We ran DFT (PBEsol) on Hf0.5Zr0.5O2 in the tetragonal P42/nmc structure with La replacing 12.5% of the cations, charge-balanced by vacancies on 3.12% of the O sites (lattice-matched to the polar phase's (001) plane under -2% biaxial strain, own minimum-energy orientation, cation disorder from a single Hf14Zr14La4O62 SQS) (remark: the same calculation in r2SCAN+rVV10 missed its lab check; the tetragonal cell is distorted, and is tetragonal only on average) and found that its energy relative to the monoclinic film is -36.4 meV per formula unit.
When tetragonal (P42/nmc) Hf0.5Zr0.5O2 with Al on 12.5% of the cation sites and compensating vacancies on 3.12% of the O sites (clamped to the polar phase's (001) plane at +2% biaxial strain, in its own lowest orientation, one quasi-random Hf14Zr14Al4O62 cell) is calculated with HSE06 on r2SCAN+rVV10 geometries (remark: the same calculation in r2SCAN+rVV10 missed its lab check; the tetragonal cell is distorted, and is tetragonal only on average), the energy relative to the monoclinic film is 51.7 meV per formula unit.